DFT results

Calculations on a surface W atom (bonded to 10 W, and to 2 C of the adsorbate; level with the adsorbate-free surface's top heavy atom) beside reacted W(CO)6 (split into C5O5W (on W) and CO (on W)) on clean W(110) (adsorption density 0.88 nm⁻²) with PBEsol ΔSCF on r2SCAN+rVV10 geometries (remark: its lab check passed, but had no case like this; other products may be lower) yield a core-level W 4f7/2 binding energy (from the Fermi level, calibrated to one measured line) of 31.05 eV and a core-level W 4f7/2 binding-energy shift (relative to the substrate's own line) of -0.34 eV.